DFT results

AuAl<sub>8</sub> (I4/mmm, #139), (100) slab, thickness t = 8.5 Å by WC (remark: doubtful: it includes the strain energy of another functional's geometry) => surface energy per unit area 1.1 J m⁻²
MgMnBi<sub>2</sub>S<sub>4</sub>Cl<sub>2</sub> (C2/m, #12), point defect Va<sub>Bi</sub><sup>0</sup>, 30-atom simulation cell, with respect to the elemental phases by DFT (PBEsol) (remark: not the ground state) => ΔE<sub>f</sub> 1.5 eV
MnCu<sub>3</sub>Te<sub>4</sub> (P-43m, #215), point defect Mn<sub>Te</sub><sup>0</sup>, 32 atoms/cell by DFT (r2SCAN) => average outward displacement of the defect's nearest neighbors -0.540 Å, displacement d<sub>max</sub> of the most displaced host atom 0.847 Å
BaAl<sub>2</sub>Te<sub>4</sub> (P4/nbm, #125), (100) slab, thickness t = 4.2 Å by DFT (r2SCAN) => surface energy per unit area 0.2 J m⁻²
Pd2Sn (Pnma), Au substituting for Sn, 1 in 8 by DFT (PBEsol) => N(E) within ~0.4 eV of E<sub>F</sub> 0.330 states/eV per atom
CoMnO<sub>3</sub> (R-3, #148) by r2SCAN+rVV10 => calculated widest gap in the density of states around E<sub>F</sub> 0.582 eV, calculated electronic gap between occupied and empty levels 0.582 eV
Sc2SbSe (Pnma), (100) surface, 16.9 Å film by r2SCAN+rVV10 => surface energy per unit area 1.4 J m⁻²
Sr<sub>2</sub>TaN<sub>3</sub> (C2/c, #15), (001) slab, thickness t = 6.2 Å by DFT (r2SCAN) => surface energy per unit area 1.0 J m⁻²
Ca<sub>3</sub>CoRhO<sub>6</sub> (R-3c, #167), point defect Sb<sub>Rh</sub>, sublattice concentration 1/4 by DFT (PBEsol) => cell spin magnetic moment 14 μB, maximum local spin moment 2.621 μB
WMoAs2Br2 (P3m1) by r2SCAN+D3(BJ) => a-axis lattice constant 3.277 Å, c lattice constant 13.18 Å
Cd<sub>3</sub>Se<sub>2</sub>Te (Cc, #9), (010) slab, thickness t = 3.8 Å by DFT (r2SCAN) => ionisation energy 5.7 eV
Br6 Li2 Rb1 Sb1 (R-3) by HISS => calculated widest gap in the density of states around E<sub>F</sub> 3.994 eV, calculated electronic gap between occupied and empty levels 3.994 eV
MgScPd<sub>5</sub>Pt (I2<sub>1</sub>2<sub>1</sub>2<sub>1</sub>, #24) by DFT (r2SCAN) => atomic volume 15 Å³/atom
MgScPt<sub>4</sub>Si<sub>2</sub> (Amm2, #38) by HSE12s => N(E) within ~0.4 eV of E<sub>F</sub> 0.248 states/eV per atom
BaSrAl<sub>2</sub> (Cmcm, #63), (110) slab, thickness t = 8.8 Å by mBEEF => workfunction 2.8 eV
RaAgPoF (P4/nmm), (100) surface, 4.7 Å film by N12 => ionisation energy 3.4 eV
MnFe<sub>3</sub>Zn<sub>2</sub>Al<sub>2</sub> (Fmmm, #69) by DFT (r2SCAN) => atomic volume 13 Å³/atom
HgZn<sub>5</sub>S<sub>4</sub>Se<sub>2</sub> (P1, #1), point defect S<sub>Se</sub><sup>0</sup> (next to 4 Zn), 24-atom simulation cell, with respect to the elemental phases by hybrid DFT (HSE06) (remark: doubtful: it includes the strain energy of another functional's geometry) => ΔE<sub>f</sub> -0.1 eV
In5GaP6 (C2), (100) surface, 6.2 Å film by SevenNet-0 (machine-learned potential) => surface energy per unit area 0.5 J m⁻²
CaNi<sub>4</sub>Sn<sub>6</sub> (I-42m, #121), (001) slab, thickness t = 4.7 Å by hybrid DFT (HSE06) => workfunction 4.3 eV
InGaSSe (R3m, #160), point defect Ge<sub>Ga</sub> (next to 1 In and 3 Se), sublattice concentration 1/8 by M05-2X => calculated electronic gap between occupied and empty levels 0.000 eV
V<sub>2</sub>Ru<sub>3</sub>Ir<sub>3</sub> (P-6m2, #187) by r2SCAN+SOC => N(E) within ~0.4 eV of E<sub>F</sub> 1.014 states/eV per atom
MgPt<sub>5</sub>Ag<sub>2</sub> (I4/mmm, #139), (100) slab, thickness t = 9.8 Å by DFT (r2SCAN) => surface energy per unit area 1.7 J m⁻²
BaVAsO6 (P312), (11-20) surface, 10.0 Å film by SCAN => calculated VBM–CBM gap 2.6 eV
MoVS<sub>4</sub>, neutral vanadium on the molybdenum site in a sheet, 36 atoms/cell by hybrid DFT (HSE06) => workfunction 6.2 eV
K<sub>2</sub>PbW<sub>2</sub>O<sub>8</sub> (R-3m, #166) by PET-MAD-S 1.6 (machine-learned potential) => bulk elastic modulus 43 GPa
B2 RuAl (Pm-3m), Ta substituting for Ru, 1 in 16 by LDA (VWN) => N(E) within ~0.4 eV of E<sub>F</sub> 0.609 states/eV per atom
WRh (P4/mmm, #123), (110) slab, thickness t = 11.6 Å by WC (remark: doubtful: it includes the strain energy of another functional's geometry) => surface energy per unit area 3.5 J m⁻²
YScCu<sub>2</sub>Ga<sub>2</sub> (P-3m1, #164), (11-20) slab, thickness t = 6.4 Å by PET-MAD-S 1.6 (machine-learned potential) => surface energy per unit area 1.7 J m⁻²
LiNbO3-type ZnSnO<sub>3</sub>, point defect Ag<sub>Zn</sub>, sublattice concentration 1/8 by hybrid DFT (HSE06) => calculated electronic gap between occupied and empty levels 1.319 eV, cell spin magnetic moment 1 μB, maximum local spin moment 0.504 μB
FeAl<sub>6</sub>Si<sub>2</sub> (P-62m, #189), (10-10) slab, thickness t = 5.8 Å by hybrid DFT (HSE06) (remark: doubtful: it includes the strain energy of another functional's geometry) => surface energy per unit area 0.8 J m⁻²
ZrNi<sub>2</sub>Si<sub>2</sub> (I4/mmm, #139), point defect Sn<sub>Si</sub>, sublattice concentration 1/10 by DFT (r2SCAN) => a-axis lattice constant 3.794 Å, c lattice constant 9.737 Å, average distance from the dopant site to its 5 nearest neighbors 2.465 Å, ΔV/V (per-atom volumes) 3.363 %